[r²SCAN+rVV10] B-type pentoxide-structured Nb₂O₅(111) covered by Pb(111) (remark: this method failed a lab check: a work of adhesion's change between two substrates): ideal work of separation = 0.410 J/m², Wad (capped at 2γ_metal) = 0.408 J/m², contact angle = 97.1 °